Formula, Symmetry, Theory, States at the Fermi level [per eV per atom]
DyRhSn, "P-62m, hexagonal", DFT-r2SCAN, 0.58
LaPdAu2, "Cmcm, orthorhombic", DFT-r2SCAN, 0.33
Hg3SeS2, "Cmc21, orthorhombic", r2SCAN+rVV10, 0.004
La3Ru2Sn7, "Cmmm, orthorhombic", DFT-r2SCAN, 0.56
La5InSn3, "P63/mcm, hexagonal", DFT-r2SCAN, 0.79
BaAu4Ga, "C2/m, monoclinic", DFT-r2SCAN, 0.35
YRhZnSi2, "I-4m2, tetragonal", DFT-r2SCAN, 0.35
Sr3Pd20P6, Fm-3m, DFT-r2SCAN, 0.35
TiTa2Sb, "P42/mmc, tetragonal", DFT-r2SCAN, 1.03
FeGeIrO6, "P-31c, trigonal", r2SCAN+U, 0.17
Pt3AuB, "C2/m, monoclinic", DFT-r2SCAN, 0.30
Cu3Au8Al2, C2/m, DFT-r2SCAN, 0.33